Computed values

compound; case; method; remark; shortest edge of the pseudocubic cell [Å]; middle edge of the pseudocubic cell [Å]; longest edge of the pseudocubic cell [Å]
monoclinic (P21/c) ZrO2 with Y on 3.12% of the cation sites, Gd on 3.12% of the cation sites and compensating vacancies on 1.56% of the O sites; stress-free, one quasi-random Zr30YGdO63 cell; r2SCAN+rVV10; not checked against measurements; 5.170; 5.233; 5.326